* near-interface V_As–H defect at Al2O3 on the cation-terminated In0.5Ga0.5As(001) surface, 2.0 Å into the In0.5Ga0.5As from interface 1, the upper cation-terminated (001) face of In0.5Ga0.5As against Al2O3: HSE06 (remark: one site in one model; includes a wider rearrangement of the stack; not checked against measurements) binding energy (positive if bound) relative to a free H atom (charge 0 before and after) 2.52 eV, binding energy (positive if bound) relative to a free H atom (Fermi level at mid-gap of In0.5Ga0.5As) 2.07 eV, binding energy (positive if bound) relative to a free H atom (Fermi level at the CBM of In0.5Ga0.5As) 2.33 eV
* amorphous multicomponent oxide with In, Ga and Zn cations in a mole ratio of 1:4:1, Ga atom (neighbours O at 1.93, 1.98, 2.00, 2.08 and 2.18 Å; H at 1.63 Å; nearest metal In at 3.12 Å; 1.63 Å from the defect) at interstitial H (charge -1; as H on metal; nearest metals Ga at 1.6 Å, Ga at 1.6 Å, Ga at 2.5 Å, Ga at 3.1 Å and Ga at 3.3 Å): r2SCAN (remark: not checked against measurements; a learned potential made the glass; usually not the lowest form at this charge; includes a lasting rearrangement of the glass; without the cell's charged background, about 0.2 eV higher per unit of positive charge; with the core hole its sign may differ) initial-state Ga 1s binding-energy shift (relative to its element's mean in the defect-free film) 0.06 eV, initial-state Ga 1s binding-energy shift (relative to the same atom without the defect) 0.18 eV
* amorphous carbon hydrogenated to 36 at.% H (model composition C96H54), reaction C=C + HBr → C(Br)-CH of one molecule with one C=C bond, at one 1.34 Å bond picked as typical, with the attacked C bonded to 1 H and 2 C, and the double bond's other C to 3 C at angles of 114° and 123° to the bond: rev-vdW-DF2 on r2SCAN+rVV10 geometries (remark: the same calculation in r2SCAN+rVV10 missed its lab check on reaction energies; the glass is a bond-switching model) reaction energy (from the free gas and the empty glass, negative if favourable) 1.34 eV
* a free-standing (001) film of 10 cation layers cut from rutile (P42/mnm) TiO2, 2×2 cell, with 2 × (3 O replaced by 2 N) on each face per 84 Å² cell: one-shot HSE06 on r2SCAN+rVV10 orbitals and geometries (remark: not checked against measurements; the k-mesh can miss a band edge) ionisation energy (face with the higher vacuum level) 6.38 eV, ionisation energy (face with the lower vacuum level) 5.96 eV
* Ti(N(CH3)2)2Cl2 adsorbed on Al-terminated γ-TiAl(110) precovered with 6.6 H per nm², 1.37 nm² cell: optB88-vdW//rev-vdW-DF2 (remark: the same calculation in rev-vdW-DF2 missed its lab check on clean surfaces; the layer rearranges into a lower form than its reference) adsorption energy (negative if bound) -2.72 eV, change in adsorption energy from the clean surface (positive if weaker) -0.31 eV
* CHCHCCH(ads) on NiAl(100) with Al termination: rev-vdW-DF2 shortest bond from adsorbate C to surface Al 1.99 Å, C-H bond length within the adsorbate 1.10 Å, longest C-C bond length within the adsorbate 1.51 Å
* gaseous Hf(NMe2)2(O2CH), name: bis(dimethylamido)(formato)hafnium: ωB97M-V//ωB97X-D3(BJ) (remark: not checked against measurements) adiabatic ionization energy 5.04 eV
* 4H-SiC in P63mc, Cl on C's site, 4H polytype, charge +1, Cs symmetry: r2SCAN (remark: the ground state's spin is unsure) mean distance from Cl to 3 Si neighbours (for the defect's Cl, 96-site cell, one k-point) 2.266 Å, net spin moment 0 μB
* the reaction HCOOH* → CHOH* + O* on Ir(211) precovered with 12.8 F per nm², 1.09 nm² cell: harmonic transition-state theory on rev-vdW-DF2 (remark: this method missed its lab check on clean surfaces' barriers; the layer rearranges into a higher form than its reference, and a lower one may exist; the barrier may be too low, as DFT didn't follow the whole path) log10 of the forward rate constant in s⁻¹ (200 °C) -13.2, log10 of the forward rate constant in s⁻¹ (300 °C) -8.8, log10 of the forward rate constant in s⁻¹ (400 °C) -5.6, log10 of the backward rate constant in s⁻¹ (300 °C, per site at unit coverages) -4.0, log10 of the reaction probability per collision from the gas (300 °C, if the layer doesn't block it) -16.4
* polar orthorhombic HfO2 in Pca21, #29, (C_{O}–H_{i}) defect complex, charge 0, spin 1/2, on the O site with 3 Hf at a mean 2.10 Å, about C1 symmetry, nucleus: O with 4 Hf at 2.14 to 2.28 Å and 1 H at 2.34 Å, 2.73 Å from the atom with the most spin: r2SCAN on HSE06 geometries (remark: this charge is never the stable one; the electron may be partly the host's own) quadrupole coupling eQVzz/h of ¹⁷O -1.48 MHz, net spin on the atom (in its Voronoi cell) 0.021 electrons
* HfSiO4 in I41/amd, #141, (B_{Si}–Ti_{Hf}) defect complex, charge 0, spin 1/2, about Cs symmetry, nucleus: O with 1 Si at 1.64 Å, 1 Ti at 2.02 Å and 1 Hf at 2.31 Å, 2.84 Å from the atom with the most spin, mean of 2 alike: HSE06 (remark: a lower, rearranged state exists) net p spin on the atom (in its PAW sphere) 0.015 electrons
* zinc-blende ZnSe, V_{Se}, charge +2, atom: Zn with 3 Se at 2.37 Å, 3.1 Å from the defect: HSE06 ΔSCF on r2SCAN geometries (remark: such values missed their lab check, which had only other elements) core-level Zn 2p binding-energy shift (relative to the perfect crystal) 1.24 eV